Simulation summary

Substitutional tin on the gold site (SnAu) in purple plague (Al2Au) (#225) (1 in every 16 substituted) was studied in r2SCAN+rVV10 (remark: doubtful), where its substitutional energy equals 1.6 eV.
Within mBEEF, a (10-10) slab of Al3NiSc3Si2 (~11 Å thick, indexed on the ordered crystal's axes, outermost Sc replaced by Ti) is found to have a work function Φ of 4.0 eV.
Within PET-OMat-S (machine-learned potential), a neutral argon interstitial defect (Ar_i) in AlC2CsO6 (#148) (40 atoms per supercell, pure elements as reference) is found to have a formation energy of 2.0 eV.
A neutral silver-site vacancy (VAg) in AgKO2 (#47) (32 atoms per supercell, pure elements as reference) was studied in r2SCAN+D3(BJ)-ATM, where its formation energy equals 4.2 eV.
Sb substituting for Mo in A15 Mo3Ge (Pm-3n) (1 in 24) was studied in HSE06, where its substitutional energy equals 3.3 eV.
Within r²SCAN, the (010) surface of Ta10Nb3 (P-1) (5.4 Å film) is found to have a density of states within about 0.2 eV of the Fermi energy of 1.474 states/eV per atom.
A neutral chlorine-site vacancy (VCl) in BiCl6MgRb (#149) (27 atoms per supercell, pure elements as reference) was studied in PET-OMat-S (machine-learned potential), where its formation energy equals 2.9 eV.
Within r2SCAN+rVV10, Bi substituting for Se (site 2 of 2) in MoSeTe (Imm2) (1 in 8) is found to have a substitutional energy of 2.2 eV.
Rh substituting for Zn in zinc-blende ZnSe (F-43m) (1 in 16) was studied in PBEsol, where its net spin magnetization integrated over the cell equals 3 μB and its maximum local spin moment equals 1.474 μB.
Substitutional arsenic on the tellurium site (AsTe) in Mo2S5TeW (#156) (1 in every 7 substituted) was studied in rVV10, where its substitutional energy equals 0.1 eV.
Within HSE06, a neutral zirconium-on-tin antisite defect (ZrSn) in ordered Hf0.5Zr0.5SnS4 (#12) (24 atoms per supercell, pure elements as reference) (remark: doubtful: it includes the strain energy of another functional's geometry) is found to have a formation energy of -4.1 eV.
BaMg2N2O8 (#147) was studied in LDA, where its volume per atom equals 13 Å³/atom.